- tetragonal SrCoCl4 (space group I41/a, #88): r2SCAN+U+rVV10 calculated electronic band gap 3.7 eV
- monoclinic Sr2ScTiO6 (space group C2/m, #12): r2SCAN meta-GGA calculated electronic band gap 0.0 eV
- rhombohedral V3N2 (space group R-3c, #167): HSE06 hybrid DFT calculated electronic band gap 0.0 eV
- PrLuO3 perovskite: HSE06 hybrid DFT (remark: 4f levels left out) calculated electronic band gap 6.2 eV
- tetragonal ThRuOsGe2 (space group I-4m2, #119): HSE06 hybrid DFT calculated electronic band gap 0.0 eV
- OsSi4As4 (space group P1): r2SCAN meta-GGA calculated electronic band gap 1.5 eV
- Ca2ScPd4Ga3 (space group P-4m2): r2SCAN meta-GGA calculated electronic band gap 0.0 eV
- triclinic CoV5(PO4)6 (space group P1, #1): r2SCAN+U calculated electronic band gap 0.2 eV
- Li2BeCl4 (space group Pnma): HSE06 hybrid DFT calculated electronic band gap 7.8 eV
- monoclinic K3LiHf2Te6 (space group C2/m, #12): r2SCAN+rVV10 calculated electronic band gap 1.2 eV
- Sr2Ti2O5 (space group Cmmm): r2SCAN+U calculated electronic band gap 0.0 eV
- monoclinic HgOsCl6 (space group C2/c, #15): HSE06 hybrid DFT calculated electronic band gap 1.9 eV
- Tl3YPu2Te6 (space group C2/m): HSE06 hybrid DFT calculated electronic band gap 1.3 eV
- monoclinic ZnFe2F6 (space group P21/c, #14): HSE06 hybrid DFT calculated electronic band gap 3.3 eV
- tetragonal Cs2CuICl6 (space group I4/mmm, #139): HSE06 hybrid DFT calculated electronic band gap 0.7 eV
- monoclinic RbFe2Br8 (space group C2/m, #12): r2SCAN+U+rVV10 calculated electronic band gap 0.0 eV